Within vdW-DF2, AuGa2La in R-3m is found to have a volume of 24.8 Å³ per atom.
InGa5As3Sb3 in P3m1 (+2.4% biaxial strain in the (0001) plane) was studied in HSE06, where its volume equals 27.8 Å³ per atom.
Mg2NaAlTe4 in I-42m was studied in GGA-PBEsol, where its volume equals 33.5 Å³ per atom.
ZnGeO3 (zinc metagermanate) in Amm2 was studied in HSE06, where its volume equals 14.4 Å³ per atom.